Calculations on a neutral Ba monovacancy in Ba3ZnNb2O9 (barium zinc niobium oxide) [P-3m1, no. 164] (2d (1/3, 2/3, z) with z = 0.34, Ba-rich chemical potentials) with r²SCAN yield a formation enthalpy of 9.72 eV.
Calculations on UFeSi [Pnma] with r²SCAN yield a closest Fe–Si contact distance of 2.42 angstrom and a closest U–Fe contact distance of 2.75 angstrom.
Calculations on the (001) surface of Sr3SiO5 (strontium oxyorthosilicate) [P4/ncc, no. 130] (top layer half a layer of Sr, then O, from the bulk band edges) with r²SCAN yield an EA of -2.50 eV.
Calculations on Ni on Sr's site in orthorhombic Sr2Si [Pnma] (site 4c at 0.15 0.25 0.58, in the growth that favours it most) with r2SCAN with HSE06 band edges (remark: further charges may be stable) yield a formation energy (charge +2, Fermi level at VBM) of 1.65 eV, a formation energy (charge +1, Fermi level at VBM) of 2.09 eV, a formation energy (charge 0, Fermi level at VBM) of 2.43 eV, a formation energy (charge -1, Fermi level at VBM) of 2.95 eV and a formation energy (charge -2, Fermi level at VBM) of 3.84 eV.
Calculations on a Mg atom occupying an In lattice site in CdIn4As4S [R3m, no. 160] (crystallographic site 3a located at 0, 0, 0.4) with r2SCAN+rVV10 with HSE06 band edges yield a trap level Et − Ev (0/-) of 0.04 eV and a trap depth Ec − Et (0/-) of 0.44 eV.
With r²SCAN, we obtain for IrGe4(10-10) [P3_121, no. 152] (top layer Ge, then Ge and IrGe2) an electron work function of 4.51 eV.
With r²SCAN, we obtain for BaMnAsF [P4/nmm, no. 129] a total magnetic moment per atom of 0.00 μB/atom.
Calculations on a Cl atom occupying an O lattice site in high-pressure clinoenstatite (magnesium metasilicate) (Wyckoff position 8f (0.12, 0.27, 0.13)) with r2SCAN with HSE06 band edges (remark: further charges may be stable) yield an E_ZPL (hole capture, initial charge -1) of 5.45 eV, a reorganization energy for hole capture by the q = -1 defect of 1.96 eV, a mean phonon energy ħω for hole capture at q = -1 of 87 meV, a S (Huang–Rhys, lower bound) for h⁺ capture at q = -1 of 22.4, a classical barrier ΔEb for non-radiative hole capture in the -1 charge state of 1.55 eV and a photoluminescence peak energy for radiative recombination of a valence-band hole with the defect in charge state -1 of 3.49 eV.